| crystal | symmetry | system | method | remark | result |
|---|---|---|---|---|---|
| Au1 Bi1 Ge4 Sb4 | P2, No. 3 | pressure: 3 GPa | optB88-vdW | - | cell volume per atom 25.3 Å^3/atom |
| rhombohedral bismuth | R-3m, No. 166 | -0.75% [11-20] uniaxial strain | MGGAC | doubtful: the k-mesh, or the interpolation on it, may be too coarse | density of electronic states g(E) within roughly 0.2 eV on either side of the Fermi level 0.055 states/eV per atom |
| In3GaP3Sb | Amm2 | - | r²SCAN+SOC | - | directionally averaged hole effective mass (harmonic mean) 0.111 m_e |
| Al3 In1 N4 | R3m, No. 160 | - | HSE06 | - | calculated Eg (direct) 2.454 eV |